vdW-DF3-opt2 gives a neutral B vacancy in La2Ir5B4 [Fmmm] (33-atom cell, from the pure elements) (remark: doubtful: it includes the strain energy of another functional's geometry) a formation energy of 1.01 eV.
PET-OMat-S (machine-learned potential) predicts that Ar_i^{0} in orthorhombic strontium digermanide (SrGe2) [Pnma, #62] (24-site supercell, μ_Ge at the Ge-rich limit) (remark: doubtful) has a formation energy of 2.34 eV.
BEEF-vdW predicts that Xe_i^{0} in orthorhombic perovskite barium lead oxide (supercell size: 30 atoms, reference: pure elements) (remark: doubtful: it includes the strain energy of another functional's geometry) has a formation energy of 8.80 eV.
r2SCAN+D4 predicts that V_Te^{0} (site 7 of 10) in triclinic Zn8CdMgTe10 [P1, #1] (supercell size: 40 atoms, reference: pure elements) (remark: doubtful: it includes the strain energy of another functional's geometry) has a formation energy of 3.50 eV.
DFT (r2SCAN) gives H_i^{0} in orthorhombic ZrAgYS4 [Imma, #74] (supercell size: 28 atoms, reference: pure elements) a formation energy of 1.10 eV.
hybrid DFT (HSE06) gives Kr_i^{0} in monoclinic Ga2Sr2Ge [C2/m, #12] (supercell size: 30 atoms, reference: pure elements) (remark: doubtful: it includes the strain energy of another functional's geometry) a formation energy of 3.54 eV.
PET-MAD-S 1.6 (machine-learned potential) gives Al_Ti^{0} in rhombohedral Al3AgTi [R3m, #160] (supercell size: 35 atoms, reference: pure elements) a formation energy of -0.40 eV.
DFT-PBEsol predicts that V_Ir^{0} in cubic Co4IrTa [F-43m, #216] (supercell size: 24 atoms, reference: pure elements) has a formation energy of 3.18 eV.
DFT (r2SCAN) predicts that V_S^{0} (site 7 of 7) in trigonal Zn7MgS7Se [P3m1, #156] (supercell size: 48 atoms, reference: pure elements) has a formation energy of 4.25 eV.
DFT (LDA) predicts that V_Pt^{0} (site 2 of 3) in triclinic Ni7PdPt3 [P1, #1] (supercell size: 33 atoms, reference: pure elements) (remark: doubtful: it includes the strain energy of another functional's geometry) has a formation energy of 2.61 eV.
DFT-PBEsol gives Ir_Co^{0} in tetragonal CoIrScB2 [I-4m2, #119] (supercell size: 25 atoms, reference: pure elements) a formation energy of 0.21 eV.
WC gives Al_P^{0} (next to 4 Al) in trigonal Al3GaP2As2 [P3m1, #156] (supercell size: 32 atoms, reference: pure elements) (remark: doubtful: it includes the strain energy of another functional's geometry) a formation energy of 3.84 eV.
hybrid DFT (HSE06) gives a neutral Ga vacancy in LaNi3GaB [P-31m] (36-atom cell, from the pure elements) (remark: doubtful: it includes the strain energy of another functional's geometry) a formation energy of 0.84 eV.
SG4 gives a neutral Te interstitial in TiSn3S4Te4 [C2/m] (36-atom cell, from the pure elements) (remark: doubtful: it includes the strain energy of another functional's geometry) a formation energy of 0.44 eV.
r2SCAN+rVV10 gives V_Sc^{0} in tetragonal Pd3Sc2Mg [P4/mmm, #123] (supercell size: 24 atoms, reference: pure elements) (remark: doubtful: it includes the strain energy of another functional's geometry) a formation energy of 2.94 eV.
WC gives a neutral In vacancy in Mg4In2N [I41/amd] (28-atom cell, from the pure elements) (remark: doubtful: it includes the strain energy of another functional's geometry) a formation energy of 1.36 eV.